Calculated properties

beta-gallium oxide, cadmium-for-gallium substitution (Cd_Ga), charge 0, spin 1/2, on the Ga site with 6 O at a mean 2.00 Å, about C1 symmetry, nucleus: Ga with 6 O at 1.94 to 2.03 Å, 2.02 Å from the atom with the most spin; PBEsol on HSE06 geometries; quadrupole coupling eQVzz/h of ⁶⁹Ga: 7.84 MHz; net spin on the atom (in its Voronoi cell): -0.002 electrons
W2N (ditungsten nitride) [I41/amd], substrate-free layer, 0.64 nm thick, parallel to the (100) plane, 3 atomic layers; PBEsol on rescaled r²SCAN geometries (remark: this method missed its lab check on elements' work functions); work function: 4.17 eV
Cu at the Σ9 (221)[1-10] symmetric tilt grain boundary in bcc Mo, substituting for Mo, 1.12 solute atoms per nm²; r²SCAN + Landauer transport (remark: this method missed its lab check on pure metals' clean boundaries; may not be converged); specific resistance added to the clean boundary's: -0.040 fΩ m²; specific resistance: 0.853 fΩ m²; mean electron reflection probability: 50.5 %; Landauer conductance per area: 0.5919 ×10¹⁵ S/m²
W substituting for one Si atom at a depth of 4.6 Å in Si/Ti-terminated C54-TiSi2(131), axes a < b < c; RPBE on rescaled rev-vdW-DF2 geometries (remark: the same calculation in rev-vdW-DF2 missed its lab check on pure metals); substitution energy (W taken from solid W, Si returned to solid Si): 1.96 eV
tetragonal germanium dioxide, yttrium-for-germanium substitution (Y_Ge), charge +1, spin 1, about C2v symmetry, nucleus: Ge with 6 O at 1.88 to 1.92 Å, 4.3 Å from the atom with the most spin, mean of 4 alike; DD-PBE0 on HSE06 geometries; quadrupole coupling eQVzz/h of ⁷³Ge: 16.6 MHz; net spin on the atom (in its Voronoi cell): 0.000 electrons
gaseous Cr(CO)6, name: hexacarbonylchromium; binary-encounter-Bethe (BEB) theory on G0W0 levels//ωB97X-D3(BJ) (remark: not checked against measurements); total electron-impact ionization cross section at 70 eV: 21.1 Å²; total electron-impact ionization cross section at 100 eV: 21.8 Å²; total electron-impact ionization cross section at 200 eV: 18.8 Å²; total electron-impact ionization cross section at 500 eV: 11.9 Å²; total electron-impact ionization cross section at 1000 eV: 7.42 Å²
wurtzite gallium nitride, platinum-for-gallium substitution (Pt_Ga), charge +2, spin 1/2, about Cs symmetry, nucleus: Ga with 4 N at 1.92 to 2.01 Å, 3.28 Å from the atom with the most spin, mean of 2 alike; DD-PBE0 on HSE06 geometries; quadrupole coupling eQVzz/h of ⁶⁹Ga: 24.5 MHz; net spin on the atom (in its Voronoi cell): 0.006 electrons
4H-silicon carbide, phosphorus–vacancy defect pair (P_Si–V_Si), in its lowest form at each charge; DD-r²SCAN (remark: not checked against measurements); lowest principal value of the elastic dipole (positive if it expands the crystal) (charge -1, Fermi level at the valence band top): -1.6 eV; middle principal value of the elastic dipole (positive if it expands the crystal) (charge -1, Fermi level at the valence band top): -0.7 eV; highest principal value of the elastic dipole (positive if it expands the crystal) (charge -1, Fermi level at the valence band top): 4.9 eV
Sr/Nb co-substituted Pca2₁ Hf0.5Zr0.5O2 (Sr on 6.25% of cation sites, Nb on 12.5% of cation sites), stress-free, one quasi-random Hf13Zr13Nb4Sr2O64 cell, single domain, axis 1 the long one and 3 along the polarization as counted from fluorite; DFT (PBEsol) (remark: not checked against measurements); piezoelectric constant e33: -1.18 C/m²; piezoelectric constant e31: -2.02 C/m²; piezoelectric constant e32: -2.01 C/m²; piezoelectric constant e15: -0.14 C/m²; piezoelectric constant e24: 1.04 C/m²
silicon-I, fluorine–oxygen defect pair (F_i–O_i), net spin 0 μB at charge +1 and 1 μB at charge 0; HISS (remark: one charge is never the lowest (negative U)); mass-weighted displacement ΔQ between the charge states (+1/0): 2.88 amu^½ Å; largest displacement of an atom between the charge states (+1/0): 0.43 Å
cubic cadmium telluride, lead-for-cadmium substitution (Pb_Cd), net spin 1 μB at charge +1 and 0 μB at charge 0; r2SCAN meta-GGA (remark: from an extrapolated curve; such barriers missed their lab check, and real ones can be far lower); classical capture barrier from the configuration-coordinate curves (hole capture at charge 0): 0.01 eV
NH2- and NH-covered beta-phase Si3N4(0001) (6.0 and 6.0 per nm², respectively), N atom (in C2H7NSi; bonded to 2 C and Si) of the adsorbed product of the step N-SiH(NMe2)2* + H → N-SiH(NMe2)* + HNMe2 (earlier: SiH(NMe2)3 binds at N-H and loses NMe2 as HNMe2), coverage 0.67 per nm²; PBEsol ΔSCF on r²SCAN+rVV10 geometries (remark: its lab check passed, but had no case like this; the product may have lower forms); core-level N 1s binding energy (from the vacuum level of the adsorbate-free surface, calibrated to one measured line): 402.88 eV; core-level N 1s binding-energy shift (relative to the substrate's own line): 2.33 eV